First-principles data

Within PET-OMat-S (machine-learned potential), an antimony-on-silicon substitution (Sb_Si) (site 1 of 3) in tetragonal GeSi9 in I-4 (1/27 substitution) is found to have a substitutional energy of 0.94 eV.

B substituting for C (next to 6 Nb) in TiNb3Al2C2 in P3m1 (1 in 8) was studied in r2SCAN, where its substitutional energy equals 0.47 eV.

A silver-on-cobalt substitution (Ag_Co) in orthorhombic FeCoPtNi in Pmmm (1/8 substitution) was studied in r2SCAN (remark: doubtful: it includes the strain energy of another functional's geometry), where its substitutional energy equals 1.00 eV.

Within LDA, a lead-on-indium substitution (Pb_In) (site 1 of 2) in rhombohedral In2Al2AsSb3 in R3m (1/8 substitution) is found to have a substitutional energy of 1.04 eV.

Within PBEsol, a nitrogen-on-oxygen substitution (N_O) (site 3 of 4) in orthorhombic Mg3ZnO4 in Pmm2 (1/16 substitution) is found to have a substitutional energy of 5.54 eV.

A sodium-on-potassium substitution (Na_K) (site 1 of 2) in rhombohedral KAuC2N2 in R-3 (1/6 substitution) was studied in MACE-MPA-0 (machine-learned potential), where its substitutional energy equals 0.37 eV.

Within PW91, P substituting for Si in Ge7Si in P3m1 (1 in 4) (remark: doubtful: it includes the strain energy of another functional's geometry) is found to have a substitutional energy of 0.31 eV.

Within PET-OMat-S (machine-learned potential), a tin-on-aluminum substitution (Sn_Al) in cubic triiron aluminide in Fm-3m (1/8 substitution) is found to have a substitutional energy of 1.15 eV.

An antimony-on-tellurium substitution (Sb_Te) in tetragonal CdHgTe2 in P-4m2 (1/16 substitution) was studied in PET-OMAD-S (machine-learned potential), where its substitutional energy equals 0.96 eV.

Within PBEsol, B substituting for Ge in α-quartz GeO2 in P3121 (1 in 9) is found to have a substitutional energy of 0.67 eV.

A phosphorus-on-germanium substitution (P_Ge) in orthorhombic Si3Ge in Imm2 (1/8 substitution) was studied in PBE, where its substitutional energy equals 0.16 eV.

Within SevenNet-0+D3(BJ) (machine-learned potential), a zirconium-on-scandium substitution (Zr_Sc) in cubic ScIn3N4 in Pm-3m (1/4 substitution) is found to have a substitutional energy of 1.35 eV.

Ge substituting for Si (site 4 of 4) in ZrTiSi4 in Amm2 (1 in 20) was studied in PBEsol, where its substitutional energy equals 0.23 eV.

Within rSCAN, a selenium-on-sulfur substitution (Se_S) in rhombohedral Be5O4S in R3m (1/4 substitution) (remark: doubtful: it includes the strain energy of another functional's geometry) is found to have a substitutional energy of 2.10 eV.

An indium-on-magnesium substitution (In_Mg) (next to 3 Ge and 9 Mg) in rhombohedral Mg5Ge in R32 (1/20 substitution) was studied in RPBE (remark: doubtful: it includes the strain energy of another functional's geometry), where its substitutional energy equals -0.14 eV.

A germanium-on-gallium substitution (Ge_Ga) in 2H-gallium arsenide (1/24 substitution) was studied in r2SCAN (remark: doubtful: it includes the strain energy of another functional's geometry), where its substitutional energy equals 1.62 eV.

An aluminum-on-zinc substitution (Al_Zn) in cubic ZnCd3O4 in P-43m (1/4 substitution) was studied in PBE+D3(BJ) (remark: doubtful), where its substitutional energy equals -3.77 eV.

Within MACE-MPA-0 (machine-learned potential), an iridium-on-niobium substitution (Ir_Nb) in sulvanite copper niobium sulfide in P-43m (1/4 substitution) is found to have a substitutional energy of 3.95 eV.

Within r2SCAN, a phosphorus-on-oxygen substitution (P_O) in antiperovskite Ca3PbO in Pm-3m (1/7 substitution) is found to have a substitutional energy of 5.12 eV.

Within TPSS, a tin-on-aluminum substitution (Sn_Al) in tetragonal NaAlSi in P4/nmm (1/8 substitution) (remark: doubtful: it includes the strain energy of another functional's geometry) is found to have a substitutional energy of 0.84 eV.

Nb substituting for W (site 2 of 2) in TaW3Si8 in P4/mmm (1 in 6) was studied in MACE-MPA-0 (machine-learned potential), where its substitutional energy equals -0.40 eV.

Within PBEsol, an arsenic-on-antimony substitution (As_Sb) in cubic Ca3NSb in Pm-3m (1/7 substitution) is found to have a substitutional energy of 0.12 eV.

Within PBE, Mg substituting for Zn in ZnTiO3 in P-1 (1 in 6) (remark: doubtful: it includes the strain energy of another functional's geometry) is found to have a substitutional energy of -2.73 eV.

Within r2SCAN, a magnesium-on-indium substitution (Mg_In) (site 1 of 4) in triclinic In4GaAlP6 in P1 (1/16 substitution) (remark: doubtful: it includes the strain energy of another functional's geometry) is found to have a substitutional energy of 0.28 eV.

Within PBEsol, Se substituting for As (site 2 of 2) in Nb4As3P in C2 (1 in 12) (remark: doubtful: it includes the strain energy of another functional's geometry) is found to have a substitutional energy of -0.09 eV.

Within MACE-MPA-0 (machine-learned potential), a tin-on-arsenic substitution (Sn_As) (site 2 of 2) in hexagonal titanium arsenide in P63/mmc (1/16 substitution) is found to have a substitutional energy of 1.32 eV.

Cd substituting for Mg in MgGa3 in P63/mmc (1 in 6) was studied in PET-MAD-S 1.6 (machine-learned potential), where its substitutional energy equals 0.74 eV.

An arsenic-on-selenium substitution (As_Se) in monoclinic CaY2Te2Se2 in P2/m (1/8 substitution) was studied in r2SCAN (remark: doubtful: it includes the strain energy of another functional's geometry), where its substitutional energy equals 2.60 eV.

Within PBE, Rb at the K position in WK2Cl6 in Fm-3m (1 in 8) is found to have a substitutional energy of -0.12 eV.

A sulfur-on-nitrogen substitution (S_N) in γ-germanium nitride (1/16 substitution) was studied in PET-OMAD-S (machine-learned potential), where its substitutional energy equals 1.83 eV.

Within r2SCAN, Cl substituting for Se in KMo3Se3 in P63/m (1 in 12) (remark: doubtful) is found to have a substitutional energy of 0.58 eV.

Within PBE, an arsenic-on-nitrogen substitution (As_N) in zinc-blende gallium nitride (1/27 substitution) is found to have a substitutional energy of 3.10 eV.